SiH2Cl2/AlN(0001) with OH and H2O on the top-layer Al atoms in a 3:1 ratio, adsorbed as the whole molecule, 1.00 per square nanometre by r2SCAN+rVV10 (remark: not checked against measurements; the slab has an unscreened polarization field; the surface is metastable, as it has a lower form; at best metastable, as a reacted form is lower in r2SCAN+rVV10; a bond of the surface opens) => adsorption energy, negative when adsorption is favourable -0.67 eV
reaction Hf(NH3)Cp2Cl2* → Hf(NH3)Cp2Cl* + Cl* on Hf/N-terminated HfN(100) by optB88-vdW//rev-vdW-DF2 (remark: this method puts whole depositions too far uphill) => reaction energy relative to isolated adsorbed species, without coadsorbate interactions -0.50 eV
Re (space group P6_3/mmc), unsupported 0.63-nm-thick nanosheet with (10-11) faces, made, 6 atomic planes, top and bottom Re-terminated and truncated 0.35 Å above the next plane, [1-210] transport at 300 K by PBEsol + non-self-consistent spin-orbit coupling on rescaled r2SCAN geometries (remark: not checked against measurements) => conductance per unit width in the ballistic limit (Fermi energy shifted by -0.2 eV) 9.77 G₀/nm, conductance per unit width in the ballistic limit (Fermi energy shifted by -0.1 eV) 9.42 G₀/nm, conductance per unit width in the ballistic limit (Fermi energy shifted by +0.1 eV) 10.6 G₀/nm, conductance per unit width in the ballistic limit (Fermi energy shifted by +0.2 eV) 11.2 G₀/nm
the aqueous conversion of [La(C4H5O6)(H2O)8]²⁺ (tricapped trigonal prismatic, singlet, ligand bound by 1 carboxyl O, protonated at alcohol O ×2 and carboxyl O) to [La(C4H5O6)(H2O)6]²⁺ (square antiprismatic, singlet, ligand bound by 1 alcohol OH and 1 carboxyl O, protonated at alcohol O, carboxyl O and coordinated alcohol O), balanced by liquid water; ligand, in any protonation state: L-tartrate by ωB97M-V/SMD//B3LYP-D4 with 12 explicit outer waters and a learned potential's vibrations (remark: not checked against measurements; unsure by about 10 kJ/mol) => ΔG°(25 °C) 9.0 kJ/mol
bare monoclinic-phase HfO2 (001) substrate, B atom (bonded to 4 H and B; 1.5 Å above the adsorbate-free surface's top heavy atom) of intact adsorbed B2H6, θ = 0.95 nm⁻² by PBEsol ΔSCF on r2SCAN+rVV10 geometries (remark: not checked against measurements; the surface is metastable, as it has a lower form; at best metastable, as a reacted form is lower; a bond of the surface opens) => B 1s core-electron binding energy shift (ΔCEBE) relative to B bound to 4 H and B in an isolated B2H6 molecule -0.16 eV
Zn_Hf point defect close to the interface of amorphous HfO2 on amorphous In3GaZn2O8, 0.9 Å from interface 2 in a-HfO2, coordinated by 8 O by TASK (remark: one site in one model; the glass itself may hold the carrier; includes a wider rearrangement of the stack; involves a charge at which the stack's own anions bond to each other; not converged with the cell's size; the same calculation in HSE06 missed its lab check) => +2/0 trap level above the valence band edge of amorphous In3GaZn2O8 0.06 eV
a regular Si-Si bond with added F near the interface of SiO2 on Si0.75Ge0.25(001) strained to Si, 1.6 Å into the Si0.75Ge0.25 from interface 1 by HSE06 (remark: one site in one model; a metastable level; its depth differs with its charge; this method missed its lab check) => +1/0 trap level above the Si0.75Ge0.25 valence band edge 0.85 eV, 0/-1 trap level above the Si0.75Ge0.25 valence band edge 0.33 eV
GaN in the flat-layer P6_3/mmc-type hexagonal structure (planarity imposed), with Mg on 6.25% and W on 2.08% of cation sites, σ = 0, single SQS configuration, Ga44Mg3WN48 by HSE06 on r2SCAN+rVV10 geometries (remark: not checked against measurements) => relative energy with respect to the wurtzite phase 415.7 meV per formula unit
SiClCH3 on the Si/Ti-terminated C54 TiSi2(131) surface (a < b < c setting) by RPBE//rev-vdW-DF2 (remark: the same calculation in rev-vdW-DF2 missed its lab check) => ΔE_form (ref. CH4(g), SiH4(g), HCl(g), H2(g)) -0.89 eV
heavily zirconium-doped GaN (P63mc, 2.78% of the gallium replaced, 1.2×10²¹ dopant atoms/cm³), periodic dopants in the neutral charge state, lattice vectors of the r2SCAN-relaxed undoped host by r²SCAN (remark: the same calculation in HSE06 missed its lab check) => [m_opt(SOC) − m_opt(no SOC)]/m_opt(no SOC) for the rigid-band pristine host with the same number of electrons 0.0 %
CH3OH* → CH2OH* + H* on Ru(0001) precovered with 5.9 CO/nm², 1.02 nm² of surface per periodic cell by harmonic transition-state theory on rev-vdW-DF2 (remark: this method missed its lab check on clean surfaces' barriers) => log10(kf/s⁻¹) at 200 °C 5.2, log10(kf/s⁻¹) at 300 °C 6.4, log10(kf/s⁻¹) at 400 °C 7.3, lg(k_rev/s⁻¹) at 300 °C, site-normalised, unit coverages 5.1
Cl diffusion along the Σ11 (113)[1-10] symmetric tilt grain boundary in fcc Ir by PBEsol (remark: the same calculation in r2SCAN missed its lab check) => substitutional Cl energy relative to the most stable Cl site there 0.00 eV, E(Cl_Ir + V_Ir pair) − E(most stable Cl state there) 0.26 eV
pristine Ti(0001), ordered monolayer of the phosphonic acid C12H27O3P (R-PO(OH)2 → RPO3H* + ½ H2, R = dodecyl), molecules packed at 3.37 per nm², 1 to a cell by optB88-vdW on rev-vdW-DF2 geometries (remark: this kind of calculation missed its lab check; r2SCAN+rVV10's magnetism here may be an artefact; such changes were mostly too negative; noisy by about 0.05 eV; without spin, though the layer may be magnetic) => overlayer-induced change in work function ΔW -1.86 eV
amorphous mixed oxide of indium, gallium and zinc in the atomic proportions 1:2:1, O atom (bonded to 2 Ga and 2 Zn; 3.69 Å from the defect) at an O vacancy with one H 3.3 Å away (charge -1; as H on metal; the missing O was bonded to 2 Ga and 1 Zn; the metals nearest to the vacant site are In at 1.5 Å, Ga at 1.8 Å, Zn at 2.1 Å, In at 3.2 Å and Ga at 3.3 Å) by r²SCAN (remark: not checked against measurements; a learned potential made the glass; metals trap two of the electrons, and in HSE06 such forms are almost never as stable as charge +1; without the cell's charged background, about 0.2 eV higher per unit of positive charge; with the core hole its sign may differ) => initial-state O 1s core-level binding energy shift relative to the O average in the defect-free film -0.01 eV, defect-induced initial-state shift in the O 1s binding energy of the same atom -0.81 eV
amorphous In-Zn oxide (In:Zn = 1:2), O atom (bonded to 1 In and 3 Zn; 3.23 Å from the defect) at an O vacancy holding one H (charge -1; as H on metal; the missing O was bonded to 4 Zn; nearest metals Zn at 1.7 Å, Zn at 1.7 Å, Zn at 1.9 Å, Zn at 2.3 Å and Zn at 3.2 Å) by r²SCAN (remark: not checked against measurements; a learned potential made the glass; it may ionize in a larger cell; metals trap two of the electrons, and in HSE06 such forms are almost never as stable as charge +1; without the cell's charged background, about 0.2 eV higher per unit of positive charge; with the core hole its sign may differ) => initial-state O 1s core-level binding energy shift relative to the O average in the defect-free film 0.28 eV, defect-induced initial-state shift in the O 1s binding energy of the same atom -0.06 eV
amorphous indium gallium oxide with an atomic In:Ga ratio of 1:2, O atom (neighbours Ga at 1.80 Å (which has 4 O), Ga at 1.85 Å (4 O), In at 2.39 Å (6 O)), no defects, quench #6, broadening = 1 eV, energy calibrated to expt. ZnO peak by r2SCAN with half a core hole (remark: not checked against measurements; a learned potential made the glass) => O K-edge absorption cross section at the 1st of 4 peaks 1.37 Mb, peak absorption cross section at the oxygen K edge (2nd peak out of 4) 0.85 Mb, absolute height of the 3rd of 4 oxygen K-edge absorption peaks 0.78 Mb, σ_abs at the 4th of 4 O K-edge maxima 0.40 Mb
amorphous gallium zinc oxide with an atomic Ga:Zn ratio of 2:1, Ga atom (bonded to 4 O and 1 H; to 4 O without the defect; 1.82 Å from the defect) at an O vacancy with one H 2.3 Å away (charge -1; as H on metal; the missing O was bonded to 2 Ga and 1 Zn; the metals nearest to the vacant site are Zn at 1.2 Å, Ga at 1.7 Å, Ga at 2.5 Å, Ga at 3.0 Å and Ga at 3.1 Å) by HSE06 on r2SCAN geometries (remark: such values missed their lab check; a learned potential made the glass; metals trap two of the electrons) => C_Q(⁷¹Ga) -5.5 MHz
a-InGaZnO4 terminated by OH at an areal density of 6.9 nm⁻², band of the antisymmetric Ga-O stretch of OH bonded to Ga and W (mixed with the skeletal bend at W bonded to four F and three O; symmetric W-O stretch of OH bonded to Ga and W; one mode per cell) at the reacting site after the step O-WF5* + H2O → O-WF4(OH)* + HF (earlier: WF6 binds at O-H and loses F as HF), cell covering 1.2 square nanometres by PBEsol (remark: one small patch, and a learned potential made the glass; the product may have lower forms) => avg. bond length (stretching bonds) 1.960 Å
CH3-precovered (6.5 nm⁻²), Al-terminated RuAl(100) with adsorbed Al(CH3)2Cl, 1.07 nm² of surface per periodic cell by optB88-vdW//rev-vdW-DF2 (remark: the same calculation in rev-vdW-DF2 missed its lab check on clean surfaces; an adsorbed state may be short-lived; it binds differently on the clean surface) => weakening of adsorption relative to the clean surface (positive if weaker) 1.17 eV
an N dangling bond (backed by three Si) near the interface of Si3N4 on Si(111), 5.2 Å into the amorphous Si3N4 from interface 1, total charge 0, reaction: N-H + H′2 → N-H′ + HH′ by HSE06 (remark: one path at one site in one model; not checked against measurements) => energy of the reaction's starting structure, taking the isolated uncharged passivated site plus H2 in vacuum as zero 0.66 eV, FS energy vs. lone neutral passivated center and H2(g) 0.66 eV
cubic GaP, arsenic substitutional on gallium (As_Ga), spin-1/2 defect with charge -1 in a roughly C_3v configuration by PBEsol on HSE06 geometries (remark: a mean over unlike nuclei or directions) => total spin population on the As atoms 0.26 electrons, total spin population on the Ga atoms 0.19 electrons, total spin population on the P atoms 0.55 electrons
4H-SiC (space group P63mc), Al on Si's site next to a vacancy of Si, on the hexagonal site of Si and the quasi-cubic site of Si, net spin 1 μB at charge 0 and 2 μB at charge -1, in a metastable form at charge 0 by DD-r2SCAN (remark: the same atoms are lower as another defect; may be a broken-symmetry spin state; the spin is unsure; the pair isn't bound at some charges; such barriers missed their lab check, and real ones can be far lower) => Eb,p (classical, CC diagram, q = -1 before capture) 0.26 eV, nonradiative hole capture barrier in the Marcus approximation, charge state -1 before capture 0.10 eV
ordered Hf0.5Zr0.5O2 (space group Pc), rhodium substitutional on hafnium (Rh_Hf), spin-polarized, total moment 1 μB at charge state -2 and 0 μB at charge state -3, not the lowest-energy structure but a metastable one at charge state -2 by r²SCAN (remark: the host also self-traps holes; from an extrapolated curve; such barriers missed their lab check, and real ones can be far lower) => Eb,p (classical, CC diagram, q = -3 before capture) 0.73 eV
bare Ag(111), ordered monolayer of the sulfonic acid C12H26O3S (R-SO3H → RSO3* + ½ H2, R = dodecyl), 3.97 molecules per nm², 2 per cell by BEEF-vdW on rev-vdW-DF2 geometries (remark: this kind of calculation missed its lab check; such changes were mostly too negative) => overlayer-induced change in work function ΔW -0.79 eV